{"compound": "a free-standing (011) film of 8 cation layers cut from polar orthorhombic (Pca21) HfO2", "system": "polar axis c, at +3% biaxial strain, bare, faces named by its polarization as cut", "method": "one-shot HSE06 on r2SCAN+rVV10 orbitals and geometries", "remark": "not checked against measurements; the film left that phase as it relaxed, and what it became depends on the search", "slab excess energy over the equally strained bulk, divided by the combined area of both faces [J/m^2]": 1.335, "energy relative to the unstrained bulk monoclinic (P21/c) phase [meV per cation]": 542.5}